DFT results

Formula & Space group & System & Functional & Gd–P interatomic distance (4 closest P neighbours) [Å] & Gd–P bond-stretching stiffness for each of the 4 P atoms closest to Gd [eV/Å²] \\
\hline
zinc-blende InP & F-43m & Gd on In's site, neutral & r2SCAN & 2.71 & 6.4 \\